First-principles data

crystal & system & theory & charge on Ru in the first product from Hirshfeld population analysis [e] & length of the new H-H bond in the second product [angstrom] & Mayer bond order of the newly formed hydrogen–hydrogen bond in the second product \\
\hline
the gas-phase abstraction Ru(PhEt)(chd) + H → Ru(cyclo[C(CHCH3)CHCHCHCHCH])(chd) + H2 & PhEt: ethylbenzene, chd: 1,3-cyclohexadiene & ωB97X-D3(BJ) & 0.33 & 0.76 & 1.00 \\